First-principles data

r²SCAN ΔSCF gives Te on Si's site next to interstitial C in diamond cubic Si (space group Fd-3m) (charge +2, atom: Te with 4 Si at 2.58 to 3.19 Å, part of the defect) (remark: such values missed their lab check, which had only other elements; one k-point can split like atoms by about 0.3 eV) a Te 3d XPS chemical shift vs. Te on the Si site (q = +2) of -0.70 eV, an initial-state component of the Te 3d XPS chemical shift, referenced to tellurium substituting for silicon in the +2 charge state of -0.79 eV and a final-state screening term in ΔEB(Te 3d) relative to Te_Si(q = +2) of 0.09 eV.